{"compound": "TbRbS2", "space_group": "R-3m", "method": "r2SCAN", "max. atomic spin moment ms [μB]": 5.944}
{"compound": "Mo2NaRb3O8", "space_group": "P-3m1", "system": "Ta_Mo center, 1 out of 6", "method": "r2SCAN", "net μ_spin per cell [μB]": 1, "max. atomic spin moment ms [μB]": 0.397}
{"compound": "PdCrO4", "space_group": "Cmmm", "system": "(100) surface, 9.4 Å film", "method": "r2SCAN+rVV10", "remark": "doubtful: it includes the strain energy of another functional's geometry", "surface energy σ [J m⁻²]": 1.4}
{"compound": "V2TiSe6", "space_group": "C2/m", "system": "two-dimensional crystal, number of layers: 2", "method": "HSE06+D3(BJ)", "remark": "doubtful: the cells may be in different spin or electronic states, so their differences needn't come from the stated change", "electronic DOS in a window of about ±0.2 eV centered on the Fermi energy [states/eV per atom]": 0.145, "spin polarization around the Fermi energy [%]": 29.05, "max. atomic spin moment ms [μB]": 1.681}